Ag8Nb3O13Sr3Ti [P-1] (wavelength: 633, thickness: 10) was studied in r²SCAN+rVV10, from the optical spectrum, where its plasma energy of the free electrons equals 3.26 eV.